First-principles data

Formula, Symmetry, Case, Method, Remark, Result
RbSnCl3, P21/m, -, HSEsol, -, calculated bandgap 3.78 eV
Ca2CoTeO6, P21/c, -, SevenNet-0 (machine-learned potential), -, B0 125 GPa
Mg3Pt3Al2, P63/mcm, -, GGA-PBEsol, -, density of states within about 0.4 eV of the Fermi energy 0.371 states/eV per atom
V2WRh, P4/mmm, "(110) facet, 8.6 Å thick", GGA-PBEsol, -, density of states within about 0.2 eV of the Fermi energy 1.015 states/eV per atom
CaY2Se4, Imma, "(110) facet, 8.7 Å thick", HSE, -, calculated direct band gap 2.526 eV
Pb2SeO4F2, C2/c, -, r²SCAN, -, average electron effective mass 1.06 m_0
NiAgCu2Al6, Cm, "neutral Ag antisite on the Al site (Ag_{Al}) (site 3 of 6), periodic cell with 30 atoms", r2SCAN+rVV10, -, density of states within about 0.4 eV of the Fermi energy 0.210 states/eV per atom
La2AgAu3Sn4, P-4m2, -, optPBE-vdW, -, density of states within about 0.4 eV of the Fermi energy 0.405 states/eV per atom
Ir2PdGa3, P4/mmm, "(110) facet, 6.2 Å thick", r²SCAN, -, E_vac − EF 4.85 eV
Y4FeGa12, Im-3m, "neutral Y monovacancy (V_{Y}), 34-atom cell, μi = μi(pure element)", r2SCAN+rVV10, doubtful: it includes the strain energy of another functional's geometry, defect formation enthalpy ΔHf 3.53 eV
Y2GaSi2, P4/mbm, "neutral Si antisite on the Ga site (Si_{Ga}), 30-atom cell, μi = μi(pure element)", GGA-PBEsol, -, defect formation enthalpy ΔHf 0.40 eV
InGa3Se3S, -, "Fe substituting for Ga (Fe_{Ga}) (next to 1 In, 1 S and 2 Se) in a sheet, 1 in every 12 substituted", r²SCAN, -, calculated width of the largest electronic gap close to EF 0.541 eV; calculated HOMO-LUMO gap 0.487 eV
HfTi2TaN4, P3m1, "Nb substituting for Ta (Nb_{Ta}) (site 2 of 2), 25% Nb substitution", r²SCAN, -, density of states within about 0.4 eV of the Fermi energy 0.363 states/eV per atom
Ti4BiSb3, R3, -, HSE, -, calculated bandgap 0.00 eV
Cu3AsS4, P-43m, "Cl substituting for S (Cl_{S}), 1 in every 16 substituted", GGA-PBEsol, -, density of states within about 0.4 eV of the Fermi energy 0.380 states/eV per atom
SrCaGe, F-43m, -, HSEsol, -, calculated direct band gap 0.886 eV